Calculated properties

r2SCAN+U+rVV10 run on CsFeI₃ [C2/c, No. 15] finished: E_f = -1.00 eV atom⁻¹
r²SCAN run on Be₂InSi₂N₅ [P2₁, No. 4] finished: E_f = -1.06 eV atom⁻¹
r2SCAN+rVV10 run on LaAsSe [C2/m, No. 12] finished: theoretical band gap = 0.52 eV
r2SCAN+rVV10 run on Hg4PoTe3 [I-42m] finished: magnetic moment per atom = 0.00 Bohr magnetons per atom